Computed values

DFT (r2SCAN) gives Pt5Se4 (P21/c) an electronic density of states near the Fermi level (within about 0.4 eV) of 0.308 states/eV per atom.
DFT-PBE predicts that GeSiO4 (P321) (-2.4% biaxial strain in the (0001) plane) has a harmonic average of the effective mass of holes over crystal directions of 2.165 m₀, an elastic strain energy of 4.951 meV/atom and a ⟨σ_∥⟩ (tension positive) of -1.804 GPa.
DFT-PBEsol predicts that wurtzite SiGe (P63mc) (+1.2% biaxial strain in the (11-20) plane) has an atomic volume of 22 A^3/atom.
hybrid DFT (HSE06) predicts that CdO6Pr2Ti (Fm-3m) has a largest local magnetic moment (spin contribution) of 1.982 μ_B.